Computed values

With harmonic transition-state theory on rev-vdW-DF2, we obtain for the loss of one F atom from adsorbed AlHF to the Ru(0001) surface, leaving AlH* and F* (remark: this method missed its lab check on barriers) a lg(k<sub>fwd</sub>/s⁻¹) at 200 °C of -8.1, a lg(k<sub>fwd</sub>/s⁻¹) at 300 °C of -4.4, a lg(k<sub>fwd</sub>/s⁻¹) at 400 °C of -1.8 and a log10 of the reverse rate coefficient in s⁻¹ per surface site at 300 °C, for unit coverages of the reacting species of 11.1.
With harmonic transition-state theory on optB88-vdW//rev-vdW-DF2, we obtain for the reaction Al(C2H5)2(MeCp)* → Al(C2H5)(MeCp)* + C2H5* on Al/Sc-terminated Al3Sc(111) (remark: the same calculation in rev-vdW-DF2 missed its lab check on barriers) a lg(k<sub>fwd</sub>/s⁻¹) at 200 °C of 6.7, a lg(k<sub>fwd</sub>/s⁻¹) at 300 °C of 7.7, a lg(k<sub>fwd</sub>/s⁻¹) at 400 °C of 8.4, a log10 of the reverse rate coefficient in s⁻¹ per surface site at 300 °C, for unit coverages of the reacting species of 7.2 and a log10 γ at 300 °C, γ = reaction probability per gas-surface collision of 0.0.
With harmonic transition-state theory on RPBE//rev-vdW-DF2, we obtain for the reaction CHCHCHC(C)CH* → CHCHCH* + CHCC* on Ni-terminated δ-Ni<sub>2</sub>Si(100) (axes b < a < c) a lg(k<sub>fwd</sub>/s⁻¹) at 200 °C of -2.2, a lg(k<sub>fwd</sub>/s⁻¹) at 300 °C of 0.6, a lg(k<sub>fwd</sub>/s⁻¹) at 400 °C of 2.5 and a log10 of the reverse rate coefficient in s⁻¹ per surface site at 300 °C, for unit coverages of the reacting species of 1.9.
With harmonic transition-state theory on optB88-vdW//rev-vdW-DF2, we obtain for the reaction AlH2(N(CH3)3)* → AlH(N(CH3)3)* + H* on Ir(111) (remark: the same calculation in rev-vdW-DF2 missed its lab check on barriers) a lg(k<sub>fwd</sub>/s⁻¹) at 200 °C of 12.1, a lg(k<sub>fwd</sub>/s⁻¹) at 300 °C of 12.3 and a lg(k<sub>fwd</sub>/s⁻¹) at 400 °C of 12.5.
Calculations on the surface step Al(Me-amd)(C<sub>2</sub>H<sub>5</sub>)* → Al(C<sub>2</sub>H<sub>5</sub>)* + Me-amd* on the Al/Co-terminated CoAl(110) surface (Me-amd: N,N'-dimethylacetamidinate) with harmonic transition-state theory on r2SCAN+rVV10//rev-vdW-DF2 (remark: the same calculation in rev-vdW-DF2 missed its lab check on barriers; the slab's lower magnetic state isn't used) yield a lg(k<sub>fwd</sub>/s⁻¹) at 200 °C of 10.0, a lg(k<sub>fwd</sub>/s⁻¹) at 300 °C of 10.3, a lg(k<sub>fwd</sub>/s⁻¹) at 400 °C of 10.5 and a log10 of the reverse rate coefficient in s⁻¹ per surface site at 300 °C, for unit coverages of the reacting species of 7.9.
With harmonic transition-state theory on optB88-vdW//rev-vdW-DF2, we obtain for the reaction IrH(CO)3* → Ir(CO)3* + H* on Al/Ir-terminated IrAl(110) (remark: the same calculation in rev-vdW-DF2 missed its lab check on barriers) a lg(k<sub>fwd</sub>/s⁻¹) at 200 °C of 12.7, a lg(k<sub>fwd</sub>/s⁻¹) at 300 °C of 12.8, a lg(k<sub>fwd</sub>/s⁻¹) at 400 °C of 12.9 and a log10 of the reverse rate coefficient in s⁻¹ per surface site at 300 °C, for unit coverages of the reacting species of 7.8.
Calculations on the reaction Cu(CH3C(CH2)CH3)* → Cu* + CH3C(CH2)CH3* on Al-terminated θ-CuAl2(001) with harmonic transition-state theory on rev-vdW-DF2 (remark: this method missed its lab check on barriers; the saddle has no imaginary mode on a rigid slab; the saddle is mainly another motion than the bond's breaking) yield a lg(k<sub>fwd</sub>/s⁻¹) at 200 °C of 3.5, a lg(k<sub>fwd</sub>/s⁻¹) at 300 °C of 5.0 and a lg(k<sub>fwd</sub>/s⁻¹) at 400 °C of 6.0.
Calculations on PF<sub>2</sub>* → PF* + F* on the Si-terminated (10-11) surface of hexagonal MoSi<sub>2</sub> with harmonic transition-state theory on RPBE//rev-vdW-DF2 (remark: the surface itself rearranges) yield a lg(k<sub>fwd</sub>/s⁻¹) at 200 °C of 5.1, a lg(k<sub>fwd</sub>/s⁻¹) at 300 °C of 6.4, a lg(k<sub>fwd</sub>/s⁻¹) at 400 °C of 7.4 and a log10 of the reverse rate coefficient in s⁻¹ per surface site at 300 °C, for unit coverages of the reacting species of 2.7.